Calculated properties

InScGa2O6 in R3 was studied in HSE06+D3(BJ)-ATM (remark: doubtful: it includes the strain energy of another functional's geometry), where its enthalpy of mixing ΔH_mix from the R3 end members InGa₃O₆ and InSc₃O₆ equals 8.607 meV atom⁻¹.